{"formula": "(2×1) Si(100) with H on every dimer atom, one each", "case": "etch step (*Si)SiH3 + *Si-H → *Si-*Si + SiH4(g), where the two that stay were already bonded before the step (SiH4 leaving, with a neighbour's H; once the site has reacted with 2 H2), surface area of 1.18 nm² per cell", "xc": "HSE06-D3(BJ)//r2SCAN+rVV10", "remark": "r2SCAN+rVV10 missed its lab check on desorption; a better way to the gas may need less", "desorption energy of the product molecule [eV]": 0.25}
{"formula": "SiO2(101) (α-cristobalite, 4.9 F/nm²)", "case": "etch step (*O)3SiF + HF(g) + H2O(g) → (*O)2SiF2 + *OH + H2O(g) (HF breaking the Si-O back bond, with H2O as the proton's relay), simulation cell of 1.63 nm²", "xc": "rev-vdW-DF2//r2SCAN+rVV10", "remark": "not checked against measurements; a better way to the gas may need less", "desorption energy E_des of the volatile product [eV]": 0.59}
{"formula": "aminated monoclinic HfO2(001) with 3.8 nm⁻² of bridging NH2 and 3.8 nm⁻² of bridging OH", "case": "etch step *Hf + *NH2 + HF(g) → *Hf-F + NH3(g) (HF turning NH2 into NH3), surface area of 1.06 nm² per cell", "xc": "RPBE//r2SCAN+rVV10", "remark": "not checked against measurements; a better way to the gas may need less; the surface is metastable, as it has a lower form", "desorption energy of the product molecule [eV]": 0.34}
{"formula": "clean Ge(001)-(2×1) apart from the reaction site", "case": "reaction GeH2* → Ge* + H2(g) (elimination from an adsorbed fragment; the group's H leaves with one of its own H atoms) bridging neighbouring atoms of two dimers in one row (Ge and Ge), A = 2.56 nm² per surface cell", "xc": "HSE06-D3(BJ)//r2SCAN+rVV10", "remark": "not checked against measurements; includes a rearrangement after desorption; other bonds change too; the surface rearranged as it relaxed", "desorption energy E_des (gaseous product) [eV]": -0.61}
{"formula": "Pt(111) with 0.9×10¹⁴ cm⁻² F adsorbed on the terrace", "case": "etch step *Pt + *F → PtF(g) (the Pt is an adatom, and takes F from the terrace), surface area of 1.07 nm² per cell", "xc": "r2SCAN+rVV10", "remark": "not checked against measurements; its electronic state is in doubt; the open-shell product is less sure", "desorption energy of the product molecule [eV]": 4.94}
{"formula": "4H-SiC(0001), with one OH on each top Si atom", "case": "etch step (*C)3Si(OH) + H2O(g) + H2O(g) → (*C)2Si(OH)2 + *CH + H2O(g) (H2O breaking the Si-C back bond, with a second H2O as the proton's relay), 0.98 nm² cell", "xc": "HSE06-D3(BJ)//r2SCAN+rVV10", "remark": "not checked against measurements; a better way to the gas may need less; on the hexagonally stacked one of this polytype's two terraces", "desorption energy E_des of the volatile product [eV]": 0.49}
{"formula": "Mo(110) with 3.6×10¹⁴ cm⁻² F adsorbed on the terrace", "case": "etch step *MoOF2 + *F → MoOF3(g) (the Mo is an adatom, and takes F from the terrace), surface area of 1.12 nm² per cell", "xc": "rev-vdW-DF2//r2SCAN+rVV10", "remark": "not checked against measurements; a structure isn't fully relaxed; the open-shell product is less sure", "desorption energy of the product molecule [eV]": 3.98}
{"formula": "Cl-terminated Si(001)-(2×1)", "case": "reaction P(SiH3)3(g) + Cl* → P(SiH3)2* + SiH3Cl(g) (exchange with a surface group; the two bonds swap partners) at a surface Ge atom next to Ge, A = 2.36 nm² per surface cell", "xc": "ωB97M-V//r2SCAN+rVV10", "remark": "not checked against measurements; includes a rearrangement after desorption", "desorption energy E_des (gaseous product) [eV]": -0.13}
{"formula": "α-Al2O3(0001), hydroxylated, 15.3 bridging OH groups/nm²", "case": "reaction O-H* + SiMe3(NMe2) → O-SiMe3* + HNMe2 (first ligand exchange), A = 1.37 nm² per surface cell", "xc": "HSE06-D3(BJ)//r2SCAN+rVV10", "remark": "not checked against measurements; includes a rearrangement after desorption; the by-product is still bonded", "desorption energy E_des (gaseous product) [eV]": -1.81}